| Compound | Case | Theory | Bond length from Si to the ligand's phenolic O [Å] | Bond length from Si to oxo [Å] | Shortest bond length from Si to hydroxide [Å] | Longest bond length from Si to hydroxide [Å] |
|---|---|---|---|---|---|---|
| aqueous [SiO(C7H4O3)(OH)2]²⁻ | tetrahedral, singlet, ligand bound by 1 phenolic O; ligand, in any protonation state: salicylate | B3LYP-D4/C-PCM with no outer waters | 1.696 | 1.567 | 1.653 | 1.671 |